Computed values

Compound & Space group & System & Method & Remark & Result \\
\hline
Nb$_{3}$SBr$_{6}$Cl & Cm & - & r2SCAN+rVV10 & - & shear modulus μ 19 GPa; E 49 GPa \\
gamma′-tetrairon mononitride & Pm-3m & (100) surface & r2SCAN & - & γ$_{surf}$ 1.90 J/m2 \\
Hf$_{6}$NiSb$_{2}$ & P-62m & - & r2SCAN & - & ρ$_{calc}$ 12.41 g/cm3; formation energy ΔE$_{cp}$ relative to the most competing phases -68 meV/atom; cohesive energy 5.92 eV per atom; total density of states (TDOS) at E$_{F}$ 0.54 per eV per atom \\
hcp elemental ruthenium & P6$_{3}$/mmc & - & G0W0@r2SCAN & - & G0W0 quasiparticle lifetime of electrons 2 eV above the Fermi level 5.8 fs; λ$_{IMFP}$ of electrons at an energy of 2 eV (G0W0) 2.5 nm; λ$_{IMFP}$ of electrons at an energy of 5 eV (G0W0) 2.1 nm; G0W0 quasiparticle lifetime of holes 2 eV below the Fermi level 7.7 fs; inelastic mean free path (IMFP) of 2 eV holes from G₀W₀ 3.3 nm \\
Bi$_{3}$InTe$_{4}$ & R-3m & - & Meep, on r2SCAN+rVV10 & - & wire-grid extinction ratio (ER) at λ = 193 nm 12.0 dB; transmittance of the wire-grid polariser at a wavelength of 193 nm 24 % \\
MgInGaS4 & I-4 & - & r2SCAN+rVV10 & - & magnetic moment 0.00 μB/atom \\
Ni$_{4}$Pt$_{7}$ & P-1 & - & r2SCAN & - & bulk modulus B$_{0}$ 228 GPa \\
Y$_{4}$O$_{4}$S$_{3}$ & Amm2 & - & at 0 K, r2SCAN+rVV10 & - & largest linear electro-optic coefficient at constant strain 2.83 pm/V; max. n³r^S 54.0 pm/V; constant-strain n³r normalised by the permittivity along the field for the most favourable direction 5.11 pm/V \\
BaMn$_{2}$O$_{4}$ & Pbcn & - & r2SCAN+U & - & shear modulus μ 41 GPa; E 107 GPa \\
zinc-blende beryllium polonide & - & - & full matrix elements in PBEsol, on HSE06's bands & - & μ$_{p}$ (full-matrix-element calculation) 960 cm²/(V s) \\
PrGeH & Cmcm & - & Boltzmann equation in r2SCAN & - & coherence fraction κ$_{C}$/(κ$_{P}$ + κ$_{C}$) at 300 K from r2SCAN BTE calculations 0.74 %; mean relative phonon linewidth at 300 K (r2SCAN) 0.7 % \\
CoIn$_{4}$ & Im-3m & - & r2SCAN+rVV10 & - & bulk modulus B$_{0}$ 66 GPa \\
Ba2Mg3F10 & C2/m & - & r2SCAN & - & E$_{f}$ -3.99 eV per atom \\
SnSeS & P3m1 & (11-20) surface & r2SCAN+rVV10 & - & γ$_{surf}$ 0.60 J/m2 \\
Ba2HfO4 & I4/mmm & - & a calculation of effective masses (r2SCAN on HSE06's structure, without spin-orbit coupling) & - & splitting between the top two valence bands at the VBM 0.53 eV \\
In6TeO12 & R-3 & - & TASK & - & calculated E$_{g}$,dir^TASK − E$_{g}$,fund^TASK 0.00 eV \\
Mg$_{2}$Pd$_{3}$Au & P4/mmm & (110) surface & r2SCAN & - & work function φ 4.40 eV \\
BeCdGe$_{2}$As$_{4}$ & I-4 & start: r²SCAN & G0W0@r2SCAN & - & smallest vertical quasi-particle gap at the G₀W₀ level with an r²SCAN reference 1.18 eV; lowest direct bandgap relative to the fundamental bandgap (one-shot GW from r2SCAN) 0.03 eV \\
FeCoAs & P-62m & - & r2SCAN & the magnetic order is undecided & magnetic moment 0.00 μB/atom \\
Mn$_{3}$Fe & P4/mmm & (111) surface & r2SCAN & - & γ$_{surf}$ 1.94 J/m2 \\
Cu$_{2}$GeTe$_{2}$Se & Cmc2$_{1}$ & temperature: 300, mass of: Ge, mass: 28.1 & Boltzmann equation in r2SCAN, with Ge's mass set to 28.1 & - & average phonon linewidth-to-frequency ratio at 300 K from the r2SCAN Boltzmann transport equation with the mass of one element modified 1.67 %; off-diagonal share of the phonon thermal conductivity at 300 K from r2SCAN Boltzmann transport with one atomic species assigned a different mass 2.05 %; r2SCAN BTE 4ph share of heat-carrying phonon scattering at T = 300 K with mass substitution on one element 13.0 %; κ-weighted median phonon MFP at 300 K with mass substitution on one element (Boltzmann transport, r2SCAN meta-GGA) 78.9 nm \\
InGaS3 & P61 & - & r2SCAN+rVV10 & - & energy of the next band above the CBM at the same k-point, relative to the CBM 0.42 eV; minimum splitting between the top two valence bands near the VBM 0.00 eV; hole effective mass in the lightest direction 1.76 m_0; largest principal effective mass of holes 4.56 m_0; depth of the highest opposite-spin valence state below the valence band maximum 0.00 eV; splitting between the top two valence bands at the VBM 0.04 eV \\
calcium ferrate(VI) (CaFeO$_{4}$) & I4$_{1}$/a & - & r2SCAN & - & bulk modulus B$_{0}$ 88 GPa \\
Zn$_{2}$NI & Pnma & (011) surface & r2SCAN+rVV10 & - & γ$_{surf}$ 0.64 J/m2 \\